Computed values

We ran DFT (PBEsol) on a neutral vacancy (Vac(Pd)) in hexagonal close-packed palladium (periodic cell with 36 atoms) and found that its mean outward displacement of first-shell atoms from the defect site is -0.047 Å and its maximum host-atom displacement is 0.053 Å.
We ran DFT (PBEsol) on a neutral Li vacancy defect (Vac(Li)) (next to 1 As, 4 Li and 3 Sb) in ordered Li3Sb0.5As0.5 in R-3m (periodic cell with 32 atoms) and found that its mean outward displacement of first-shell atoms from the defect site is -0.349 Å and its maximum host-atom displacement is 0.829 Å.
We ran DFT (PBE) on a neutral N vacancy defect (Vac(N)) (site 6 of 8) in ordered Sn0.5Ge0.5Si2N4 in Pm (periodic cell with 28 atoms) and found that its mean outward displacement of first-shell atoms from the defect site is -0.070 Å and its maximum host-atom displacement is 0.172 Å.
We ran DFT (PBE) on a neutral As vacancy defect (Vac(As)) in CuAu-ordered GaP0.5As0.5 ((001)-oriented, in-plane biaxial strain of +1%, supercell size 32 atoms) and found that its mean outward displacement of first-shell atoms from the defect site is -0.248 Å and its maximum host-atom displacement is 0.324 Å.
When a neutral Sr vacancy in SrCa in P4/mmm (32-atom cell) is calculated with r2SCAN meta-GGA, the mean outward displacement of first-shell atoms from the defect site is -0.049 Å and the maximum host-atom displacement is 0.197 Å.
When a neutral O vacancy (4-fold site) in Ir2Pb2O7 in Fd-3m (44-atom cell) is calculated with DFT (PBEsol), the mean outward displacement of first-shell atoms from the defect site is -0.086 Å and the maximum host-atom displacement is 0.210 Å.
When a neutral Ba vacancy in BaInBO3F2 in P-62c (48-atom cell) is calculated with DFT (PBEsol), the mean outward displacement of first-shell atoms from the defect site is 0.133 Å and the maximum host-atom displacement is 0.247 Å.
When a neutral Ge vacancy defect (Vac(Ge)) (site 1 of 2) in GeSi2N4 in Pm (periodic cell with 28 atoms) is calculated with DFT (PBE), the mean outward displacement of first-shell atoms from the defect site is 0.025 Å and the maximum host-atom displacement is 0.137 Å.
We ran DFT-LDA on a neutral Sb-on-As antisite in Ga3PAsSb in P3m1 (24-atom cell) and found that its mean outward displacement of first-shell atoms from the defect site is 0.115 Å and its maximum host-atom displacement is 0.193 Å.
When a neutral vacancy (Vac(Ge)) in simple cubic germanium in Pm-3m (periodic cell with 32 atoms) is calculated with DFT (PBEsol), the mean outward displacement of first-shell atoms from the defect site is 0.055 Å and the maximum host-atom displacement is 0.055 Å.
When neutral antisite S on the Se sublattice (S(Se)) in ordered Cd0.5Zn0.5S0.5Se0.5 in P3m1 (36-atom supercell, +1% in-plane biaxial strain, (0001)-oriented in the ordered crystal's frame) is calculated with DFT (PBE), the mean outward displacement of first-shell atoms from the defect site is -0.087 Å and the maximum host-atom displacement is 0.088 Å.
When a neutral Mo vacancy defect (Vac(Mo)) in molybdenite (molybdenum(IV) sulfide) in P63/mmc (periodic cell with 24 atoms) is calculated with r²SCAN+rVV10, the mean outward displacement of first-shell atoms from the defect site is 0.005 Å and the maximum host-atom displacement is 0.045 Å.
When a neutral Te vacancy in BaPbAl4Te8 in P422 (28-atom cell) is calculated with DFT (PBE), the mean outward displacement of first-shell atoms from the defect site is -0.248 Å and the maximum host-atom displacement is 0.407 Å.
We ran DFT (PBEsol) on a neutral O vacancy defect (Vac(O)) (4-fold site) in Sr2ZrRuO6 in I4/m (periodic cell with 30 atoms) and found that its mean outward displacement of first-shell atoms from the defect site is 0.013 Å and its maximum host-atom displacement is 0.203 Å.
We ran DFT (PBE) on a neutral Ba vacancy defect (Vac(Ba)) in BaCd2Sb2 in P-3m1 (periodic cell with 30 atoms) and found that its mean outward displacement of first-shell atoms from the defect site is -0.051 Å and its maximum host-atom displacement is 0.080 Å.
We ran DFT (PBEsol) on neutral antisite P on the Al sublattice (P(Al)) (next to 1 As and 3 Sb) in Al6As2PSb3 in P31m (periodic cell with 36 atoms) and found that its mean outward displacement of first-shell atoms from the defect site is 0.030 Å and its maximum host-atom displacement is 0.090 Å.
When a neutral Zn vacancy defect (Vac(Zn)) (next to 3 S and 1 Se) in ordered Mg0.25Zn0.75S0.75Se0.25 in R3m (periodic cell with 32 atoms) is calculated with DFT (PBEsol), the mean outward displacement of first-shell atoms from the defect site is -0.071 Å and the maximum host-atom displacement is 0.289 Å.
When a neutral Sb vacancy defect (Vac(Sb)) (site 5 of 5) in ordered In0.4Ga0.6Sb in Cm (periodic cell with 30 atoms) is calculated with DFT (PBE), the mean outward displacement of first-shell atoms from the defect site is -0.298 Å and the maximum host-atom displacement is 0.755 Å.
When a neutral Te vacancy defect (Vac(Te)) in palladium monotelluride in P42/m (periodic cell with 32 atoms) is calculated with DFT (PBEsol), the mean outward displacement of first-shell atoms from the defect site is -0.101 Å and the maximum host-atom displacement is 0.657 Å.
We ran DFT (PBE) on a neutral vacancy (Vac(Ti)) in alpha-titanium in P63/mmc (periodic cell with 36 atoms) and found that its mean outward displacement of first-shell atoms from the defect site is -0.014 Å and its maximum host-atom displacement is 0.044 Å.
We ran r2SCAN meta-GGA on a neutral Al vacancy in ZnGaAlO4 in Imma (28-atom cell) and found that its mean outward displacement of first-shell atoms from the defect site is 0.221 Å and its maximum host-atom displacement is 0.253 Å.
When a neutral S vacancy (site 3 of 3) in W2S3Se in P3m1 (24-atom cell) is calculated with PBE+D3(BJ), the mean outward displacement of first-shell atoms from the defect site is -0.043 Å and the maximum host-atom displacement is 0.049 Å.
We ran DFT (PBE) on neutral antisite Nb on the vanadium sublattice (Nb(V)) in NbVN2 in Pmma (periodic cell with 32 atoms) and found that its mean outward displacement of first-shell atoms from the defect site is 0.043 Å and its maximum host-atom displacement is 0.044 Å.
When a neutral Se vacancy defect (Vac(Se)) (site 4 of 6) in BiSbSe2 in P3m1 (periodic cell with 36 atoms) is calculated with PBE+D3(BJ), the mean outward displacement of first-shell atoms from the defect site is -0.222 Å and the maximum host-atom displacement is 0.223 Å.
When neutral antisite Li on the Cu sublattice (Li(Cu)) in LiCuO in Cmme (periodic cell with 24 atoms) is calculated with DFT (PBE), the mean outward displacement of first-shell atoms from the defect site is -0.020 Å and the maximum host-atom displacement is 0.195 Å.
We ran DFT (PBEsol) on neutral antisite Ag on the S sublattice (Ag(S)) in lanthanum silver oxysulfide in P4/nmm (periodic cell with 32 atoms) and found that its mean outward displacement of first-shell atoms from the defect site is -0.009 Å and its maximum host-atom displacement is 0.103 Å.
When neutral antisite Zn on the Mg sublattice (Zn(Mg)) in ordered Mg0.75Zn0.25O in Pm-3m (periodic cell with 32 atoms) is calculated with DFT (PBE), the mean outward displacement of first-shell atoms from the defect site is 0.028 Å and the maximum host-atom displacement is 0.031 Å.
When a neutral Se-on-Mo antisite in WMoSe4 in P-6m2 (under -1.2% of biaxial strain in the (0001) plane, 24-atom cell) is calculated with PBE+D3(BJ), the mean outward displacement of first-shell atoms from the defect site is 0.184 Å and the maximum host-atom displacement is 0.465 Å.
We ran PBE+D3(BJ) on neutral antisite Bi on the Sb sublattice (Bi(Sb)) (site 3 of 3) in BiSb3Te6 in Cm (periodic cell with 30 atoms) and found that its mean outward displacement of first-shell atoms from the defect site is 0.050 Å and its maximum host-atom displacement is 0.067 Å.
When a neutral Li vacancy defect (Vac(Li)) (10-fold site) in Li2CdSnGe2 in R3m (periodic cell with 24 atoms) is calculated with DFT (PBEsol), the mean outward displacement of first-shell atoms from the defect site is -0.025 Å and the maximum host-atom displacement is 0.082 Å.
We ran DFT (PBEsol) on neutral antisite As on the Pt sublattice (As(Pt)) in BaPtAs in P213 (periodic cell with 24 atoms) and found that its mean outward displacement of first-shell atoms from the defect site is 0.172 Å and its maximum host-atom displacement is 0.172 Å.
When neutral antisite Na on the Ti sublattice (Na(Ti)) in O3-NaTiO2 in R-3m (periodic cell with 28 atoms) is calculated with DFT (PBE), the mean outward displacement of first-shell atoms from the defect site is 0.165 Å and the maximum host-atom displacement is 0.189 Å.